Simulation summary

r2SCAN+D3(BJ) predicts that the (10-10) surface of Y2Pt4InGa (P-3m1) (7.7 Å film) (remark: doubtful) has an electronic density of states near the Fermi level (within about 0.2 eV) of 0.430 states/eV per atom.

DD-PBE0 predicts that MgSc₆SnN₈ (P4̄2m) has a calculated largest gap near EF of 3.111 eV and a calculated HOMO-LUMO gap of 3.111 eV.

DFT (r2SCAN) gives a (101̄1)-oriented surface of MgCoO₃ (R3̄) (8.1 Å film) a nearest-neighbor distance averaged over all atoms of 1.833 angstrom, a separation of the film's two opposite outermost atomic planes of 7.818 angstrom and a shortest interatomic distance of 1.697 angstrom.

PET-OMat-S (machine-learned potential) gives WMo₂Cr (P4mm) a C44 of 94.31 GPa, a ν (Hill average) of 0.307, a longitudinal acoustic velocity (polycrystalline average) of 5.800 km/s, a shear sound speed (polycrystalline) of 3.063 km/s and a Debye temperature from elastic constants of 414.5 K.

r2SCAN+SOC gives a neutral Ti vacancy (site 2 of 3) in Ti5Ga2N3 (R-3m) (40-atom cell) an electronic density of states near the Fermi level (within about 0.4 eV) of 0.430 states/eV per atom.

DFT-PBEsol predicts that a (100)-oriented surface of Y₂InSn₂ (P4/mbm) (3.9 Å film) has a specific surface energy of 1.01 J/m2.

SevenNet-l3i5 (machine-learned potential) predicts that a (110)-oriented surface of Au₄Ag (C2/m) (6.9 Å film) (remark: doubtful) has a specific surface energy of 0.91 J/m2.

DFT (r2SCAN) gives a (112̄0)-oriented surface of YScCSe (R3m) (7.1 Å film) a specific surface energy of 1.30 J/m2.

DFT-PBEsol gives SrCaIn₂Al₂Se₈ (P422) an electron band mass of 0.24 m_0.

hybrid DFT (HSE06) gives KCO₂H (Cmcm) an a of 5.908 angstrom, a unit cell dimension b of 6.880 angstrom, a lattice parameter c of 7.048 angstrom, a theoretical density of 1.950 g cm⁻³, a nearest-neighbor distance averaged over all atoms of 1.513 angstrom and a shortest interatomic distance of 1.107 angstrom.

DFT (r2SCAN) gives a (100)-oriented surface of Y₂IrNi (P2₁/m) (10.4 Å film) a calculated band gap Eg of 0.00 eV.

DFT (r2SCAN) gives Mn₂Ge (P6₃/mmc) an a of 4.246 angstrom and a lattice parameter c of 5.288 angstrom.

DFT (r2SCAN) predicts that Sc₈P₃Te₃S (R3̄m) has an electronic density of states near the Fermi level (within about 0.4 eV) of 0.494 states/eV per atom.

hybrid DFT (HSE06) predicts that Te replacing S (site 1 of 3) in a sheet of Hf₂Pt₂S₃Se₅ (1 in 9) has a conduction band minimum below the vacuum level of 4.75 eV.

DFT-PBEsol predicts that In replacing Ni in L12 Ni₃Fe (Pm3̄m) (4.17% In) has an electronic density of states near the Fermi level (within about 0.4 eV) of 0.929 states/eV per atom, a spin polarisation near the Fermi level of -61.63 %, a net spin magnetic moment per cell of 36.47 μ_B and a largest single-site spin moment (m_max) of 2.881 μ_B.

hybrid DFT (HSE06) predicts that a (100)-oriented surface of alpha-Sr₂VO₄ (3.8 Å film) has a total magnetic moment per atom of 0.14 μB/atom.

DFT (r2SCAN) gives Pb substituting for Sn in stannite Cu2HgSnSe4 (I-42m) (1 in 5) an energy of substitution of 0.49 eV.

DFT-PBEsol predicts that a (110)-oriented surface of ScSbSe (P4/nmm) (10.7 Å film) has a specific surface energy of 0.50 J/m2.

DFT-PBEsol gives the (10-10) surface of Cs2ScCoBr6 (P-3m1) (19.7 Å film) a specific surface energy of 0.10 J/m2.

DFT (r2SCAN) predicts that ordered Ta₀.₅Nb₀.₅Ni (Imma) has an average volume per atom of 14.3 Å³/atom.

DFT-PBEsol gives In₂Sn₅ (Immm) an average volume per atom of 26.7 Å³/atom.

rVV10 predicts that a neutral Se-on-Mo antisite (site 3 of 3) in Mo3ReS4Se4 (Pmm2) (24-atom cell) has an electronic density of states near the Fermi level (within about 0.4 eV) of 0.423 states/eV per atom.

DFT (r2SCAN) gives a (110)-oriented surface of ZrIrPdAl (F4̄3m) (6.7 Å film) an electronic density of states near the Fermi level (within about 0.2 eV) of 0.536 states/eV per atom.

hybrid DFT (HSE06) gives a neutral Si vacancy (14-fold site) in Ti2NbSi6 (C222) (36-atom cell) an electronic density of states near the Fermi level (within about 0.4 eV) of 0.312 states/eV per atom.

hybrid DFT (HSE06) predicts that a (001)-oriented surface of Rb₂SrSnTe₄ (I4̄2m) (15.9 Å film) has a conduction band minimum below the vacuum level of 3.88 eV.

DFT (r2SCAN) gives Sc₂Mn₂Fe₃CoC₂ (Fmmm) (remark: doubtful) an average volume per atom of 12.3 Å³/atom.

r2SCAN+rVV10 predicts that a (001)-oriented surface of cobalt tellurite (Pnma) (10.5 Å film) (remark: not the ground state) has a total magnetic moment per atom of 0.60 μB/atom.

DFT (LDA) predicts that a (311)-oriented surface of L12 NbRu₃ (3.5 Å film) (remark: doubtful: it includes the strain energy of another functional's geometry) has a specific surface energy of 3.52 J/m2.

N12-SX predicts that a (112̄0)-oriented surface of InAl₃As₃Sb (P3m1) (6.2 Å film) has a calculated band gap Eg of 1.31 eV.

PET-OMat-S (machine-learned potential) gives Mg₆Te₅Se (C2/m) a VRH shear modulus G of 32.55 GPa, an aggregate Young's modulus Y (VRH) of 79.92 GPa, a Γ-point frequency of the computational cell's topmost phonon branch of 282.5 cm⁻¹, a mixing enthalpy with respect to Fm3̄m MgSe and Fm3̄m MgTe of 13.56 meV atom⁻¹, a ν (Hill average) of 0.228 and a longitudinal acoustic velocity (polycrystalline average) of 4.458 km/s.

hybrid DFT (HSE06) predicts that the (100) surface of Y3Pt (Pnma) (7.0 Å film) (remark: doubtful) has a work function Φ of 2.44 eV.

DFT-PBEsol predicts that a (0001)-oriented surface of Sr₃MnN₃ (P6₃/m) (13.0 Å film) (remark: doubtful) has an electronic density of states near the Fermi level (within about 0.2 eV) of 0.464 states/eV per atom and a spin polarisation near the Fermi level of 66.88 %.